DFT results

## clean Mo(110) surface, C atom (in CO; bonded to O, and to 3 Mo of the surface) of the adsorbed product of the step Mo(CO)6 → Mo(CO)5* + CO*, coverage 0.89 per nm²
r2SCAN ΔSCF on r2SCAN+rVV10 geometries results
remark: its lab check passed, but had no case like this; the product may have lower forms
core-level C 1s binding energy (from the Fermi level, calibrated to one measured line): 284.48 eV

## hydroxyl-covered monoclinic HfO2(-111) with OH densities of 2.3 nm⁻² (terminal) and 2.3 nm⁻² (bridging), C atom (in C12H30HfN3; bonded to 3 H and C; one of 6 alike) of the adsorbed product of the step O-H* + Hf(NEt2)4 → O-Hf(NEt2)3* + HNEt2, coverage 0.76 per nm²
HSE06 ΔSCF on r2SCAN+rVV10 geometries results
remark: its lab check passed, but had no case like this; the product may have lower forms
core-level C 1s binding energy (from the vacuum level of the adsorbate-free surface, calibrated to one measured line): 289.68 eV